formula & symmetry & system & theory & remark & result \\
\hline
lead manganese tungstate & P2_1/c & - & CHGNet 0.3.0 (machine-learned potential) & not the ground state & Debye temperature Θ$_D$ from the average sound velocity 252.6 K \\
WTi$_2$Si$_2$C$_5$ & R3m & - & HSE06 & doubtful: it includes the strain energy of another functional's geometry & enthalpy of formation 0.01 eV atom⁻¹ \\
NbCu$_3$ & Pm$\bar{3}$m & - & PBEsol+SOC & - & DOS within ~0.2 eV of E$_F$ 1.644 states/eV per atom; largest magnitude of the atomic orbital moment μ$_L$ 0.009 μB \\
BaGe$_3$O$_4$ & P$\bar{6}$2c & (10$\bar{1}$0) biaxial strain, ε = +2.4% & B3LYP & - & calculated band gap 3.77 eV \\
Sr$_2$LaTaO$_6$ & C2/m & - & DD-r2SCANH & - & calculated band gap 6.00 eV \\
ScIn$_3$C$_3$ & P6$_3$/mmc & - & PBEsol & - & average volume per atom 15.2 Å³/atom \\
CoPt$_2$Pd$_5$ & I4/mmm & NM calculation & BEEF-vdW & - & DOS within ~0.4 eV of E$_F$ 1.911 states/eV per atom \\
C$_{16}$H$_{11}$ITe & P1 & - & rVV10 & - & enthalpy of formation -0.01 eV atom⁻¹ \\
C$_6$H$_{16}$ClN & P31c & external pressure of 1.5 GPa & r2SCAN+D3(BJ) & - & calculated band gap 6.61 eV \\
Mg$_5$PdIn$_2$ & I4/mmm & (001) biaxial strain, ε = +0.5% & r2SCAN & - & E$_{strained}$ − E$_{unstrained}$ 0.230 meV per atom; average in-plane normal stress (+ tensile, − compressive) 0.459 GPa \\
CrPd3 & I4/mmm & -2.4% biaxial strain in the (001) plane, other dimensions held & r2SCAN & doubtful & E$_{strained}$ − E$_{unstrained}$ 20.30 meV per atom; average in-plane normal stress (+ tensile, − compressive) -9.710 GPa \\
PtNi3SiGe & P-6m2 & - & rSCAN & - & DOS within ~0.2 eV of E$_F$ 0.572 states/eV per atom \\
La$_3$Cu$_2$Li$_4$ & C2/m & - & HSE12 & - & average volume per atom 25.2 Å³/atom \\
Hf$_9$Ta$_2$NbO$_3$ & P$\bar{3}$m1 & -0.75% axial strain in the [0001] direction & PBEsol+DMFT & - & calculated band gap 0.00 eV \\
Co3Ni & P-6m2 & +0.5% biaxial strain in the (0001) plane & r2SCAN-L & - & magnetic moment 1.43 μB/atom \\
Ba$_2$UMnS$_6$ & Fm$\bar{3}$m & +1% axial strain in the [110] direction & PBEsol & - & magnetic moment 0.50 μB/atom \\